Simulation summary

## β-MoSi2, Na-for-Si substitution (Na_Si), substituted fraction x = 1/18
PET-OMAD-S (machine-learned potential) results
substitution energy: 2.55 eV

## Pt2I3Br2Cl (P1)
GGA-PBEsol results
remark: doubtful: the gap is so narrow that the bands may be inverted
directionally averaged hole effective mass (harmonic mean): 1.995 m_0

## PdAu2Al6 (001) surface (Immm), film thickness 12.6 Å
GGA-PBEsol results
density of electronic states g(E) within roughly 0.2 eV on either side of the Fermi level: 0.393 states/eV per atom

## Zr5Si2As (Fmmm), W substituting for Zr (4-fold site), 1 in 20
OFR2 results
density of electronic states g(E) within roughly 0.4 eV on either side of the Fermi level: 0.759 states/eV per atom

## In2PAs (100) surface (Pmn21), film thickness 10.6 Å
HSE06 hybrid DFT results
mean nearest-neighbour (NN) spacing: 2.569 Å
slab thickness between the outermost nuclei: 9.172 Å
shortest interatomic distance d_min: 2.509 Å

## HfTi2Te6, neutral Hf-on-Ti antisite defect (Hf_Ti) in a sheet, supercell size: 36 atoms, reference: pure elements
GGA-PBEsol results
ΔEf: -0.26 eV

## La2CoSi (11-20) surface (R3m), film thickness 10.1 Å
r2SCAN meta-GGA results
density of electronic states g(E) within roughly 0.2 eV on either side of the Fermi level: 0.785 states/eV per atom

## HgO (P3221), Se substituting for O, 1 in 12
LAK results
remark: doubtful: it includes the strain energy of another functional's geometry
substitution energy: 1.00 eV